Simulation summary

## α-cristobalite SiO2(101) surface with 4.9 single silanol groups per nm², band of the Si-O stretch of OH bonded to Si (mixed with the motion of the slab's own bonds; 2 modes per cell) at the reacting site after the step O-H* + SiH2I2 → O-SiH2I* + HI, in-plane cell area of 1.6 nm²
r²SCAN+rVV10 results
remark: the product may have lower forms
average interatomic distance in the bonds that stretch: 1.626 Å
Cartesian IFC between the bonded atoms in the bond direction: 26.9 eV/Å²
weight of the assigned motion in the band: 69 %